DFT results

Within r²SCAN, ZnNi2Sc2 (space group Immm) is found to have an EFG tensor eigenvalue Vzz for Sc of 1.49 ×10²¹ V/m², an asymmetry parameter η of the Sc EFG tensor of 0.84, an unsigned quadrupole coupling constant (QCC) of Sc of 7.93 MHz, a highest Sc NQR frequency of 1.57 MHz, an EFG tensor eigenvalue Vzz for Ni of 5.76 ×10²¹ V/m² and an asymmetry parameter η of the Ni EFG tensor of 0.14. HfBa2Te2S2 (space group I4/mmm) was studied in r2SCAN+SOC, where its magnitude of the valence-band spin splitting equals 0.00 meV, its spin-splitting parameter α of the valence band equals 0.00 eV Å, its SOC-induced conduction-band spin splitting equals 0.00 meV and its CB spin-splitting coefficient α equals 0.00 eV Å. Within r²SCAN, MgSr2Ba5 (space group Pmc21) is found to have a Bader partial charge averaged over Ba sites of 0.27 e, a Bader partial charge averaged over Sr sites of 0.18 e and a Bader partial charge averaged over Mg sites of -1.64 e. GaAgLiBr5 (space group C2/c) was studied in r2SCAN+rVV10, where its electron effective mass along b equals 0.37 m₀, its conduction-band effective mass 8° off the bc-plane normal equals 0.39 m₀ and its effective mass of electrons at an angle of 8° to the crystallographic c axis equals 0.44 m₀. NbZr2C3 (space group Pnma) was studied in r²SCAN, where its L* value equals 68, its CIELAB red-green coordinate a* equals -2, its b* (CIELAB color) equals -3 and its chroma in the CIE L*a*b* colour space equals 4. Within HSE06, Hg3SbBr (space group R-3c) is found to have a theoretical SOC-corrected band gap of 0.00 eV. Within r²SCAN, IrRuMnTa (space group F-43m) is found to have an unscreened intraband plasma energy of 3.00 eV, a lowest bulk plasmon energy of 16.14 eV, a solar absorptivity of the opaque material of 46 %, a daylight transmission at 10 nm thickness of 15 % and a mean imaginary dielectric constant ε₂ due to interband transitions at wavelengths of 800 to 2500 nm of 31. AmRb2Te3O12 (space group R-3m) was studied in r²SCAN, where its EFG tensor eigenvalue Vzz for Rb equals -0.63 ×10²¹ V/m², its asymmetry parameter η of the Rb EFG tensor equals 0.00, its unsigned quadrupole coupling constant (QCC) of Rb equals 2.02 MHz, its highest Rb NQR frequency equals 1.01 MHz, its EFG tensor eigenvalue Vzz for Te equals -18.3 ×10²¹ V/m² and its asymmetry parameter η of the Te EFG tensor equals 0.27. Mg4NiRh5 (space group P4/mmm) was studied in r²SCAN, where its μ_Ni equals 1.19 μ_B. C15H13N3OS2 (space group P-1) was studied in HSE06, where its theoretical smallest direct band-gap energy Eg,dir equals 4.12 eV and its theoretical SOC-corrected band gap equals 4.07 eV. Sn2CrKBr8 (space group P-1) was studied in HSE06, where its theoretical smallest direct band-gap energy Eg,dir equals 2.46 eV and its theoretical SOC-corrected band gap equals 2.33 eV. Cu11P3 (space group Amm2) was studied in r²SCAN, where its electronic density of states at the Fermi level N(EF) equals 0.16 per eV per atom.